First-principles data

RuCp2 adsorbed on α-quartz SiO2(0001) with 9.7 geminal silanols per nm², molecular adsorption, coverage 0.70 nm⁻²; CCSD(T)-corrected RPA+rSE//r2SCAN+rVV10 (remark: not checked against measurements; the cluster correction is less sure than usual); adsorption energy (negative if bound) -0.45 eV
SiH4 on an unpassivated Si(100) wafer surface, p(2×2) with buckled dimers, molecular adsorption, coverage 0.85 nm⁻²; RPBE-D3//r2SCAN+rVV10 (remark: the same calculation in r2SCAN+rVV10 missed its lab check; at best metastable, as a reacted form is lower in r2SCAN+rVV10); adsorption energy (negative if bound) -0.27 eV
SiO on Si-terminated MnP-type RhSi(011), axes b < a < c; r2SCAN+rVV10//rev-vdW-DF2 (remark: the same calculation in rev-vdW-DF2 missed its lab check); adsorption energy (negative if bound) -3.37 eV; formation energy (against H2O(g), SiH4(g) and H2(g)) -1.61 eV
CH4 adsorbed on Al/Ni-terminated NiAl(110) precovered with 5.3 CH3 per nm², 0.94 nm² cell; RPBE//rev-vdW-DF2 (remark: the same calculation in rev-vdW-DF2 missed its lab check on clean surfaces); adsorption energy (negative if bound) 0.07 eV; change in adsorption energy from the clean surface (positive if weaker) 0.02 eV
Ni(CO)4 on the bare copper (111) surface, molecular adsorption, coverage 1.14 nm⁻²; rev-vdW-DF2 (remark: the same calculation in r2SCAN+rVV10 missed its lab check); adsorption energy (negative if bound) -0.75 eV
O2 on amorphous HfO2 (6.7 F per nm²), molecular adsorption, coverage 0.84 nm⁻²; r2SCAN+rVV10 (remark: not checked against measurements; one small patch, and a learned potential made the glass; the surface is metastable, as it has a lower form); adsorption energy (negative if bound) -0.30 eV
adsorption system of AlCl3 on hydroxylated ZrO2(-111) (monoclinic phase), 4.5 bridging OH nm^-2, molecular adsorption, coverage 0.75 nm⁻²; HSE06-D3//r2SCAN+rVV10 (remark: not checked against measurements; counts from the monomer, though the vapour can be largely dimers; a bond of the surface opens); adsorption energy (negative if bound) -4.07 eV
Ta(NtBu)(NEt2)3 adsorbed on amorphous Si3N4 with 4.3 NH2 and 4.3 NH per nm², molecular adsorption, coverage 0.43 nm⁻²; rev-vdW-DF2//r2SCAN+rVV10 (remark: not checked against measurements; one small patch, and a learned potential made the glass; the surface is metastable, as it has a lower form); adsorption energy (negative if bound) -1.03 eV
H2 adsorbed on the Si-terminated HfSi(210) surface (b < c < a); rev-vdW-DF2 (remark: this method missed its lab check); adsorption energy (negative if bound) -0.38 eV
C2H4 on amorphous Al2O3 (7.2 F per nm²), molecular adsorption, coverage 0.90 nm⁻²; rev-vdW-DF2//r2SCAN+rVV10 (remark: not checked against measurements; one small patch, and a learned potential made the glass; the surface is metastable, as it has a lower form); adsorption energy (negative if bound) -0.67 eV
Al(C2H5)Br2 adsorbed on Al-terminated Al3Ta(110); RPBE//rev-vdW-DF2 (remark: the same calculation in rev-vdW-DF2 missed its lab check); adsorption energy (negative if bound) -1.17 eV; formation energy (against Al(s), HBr(g), CH4(g) and H2(g)) -1.67 eV
MeOH adsorbed on Ru(0001), with a quarter layer of O in hcp hollows (2×2), molecular adsorption, coverage 0.99 nm⁻²; vdW-DF2 (remark: not checked against measurements); adsorption energy (negative if bound) -0.82 eV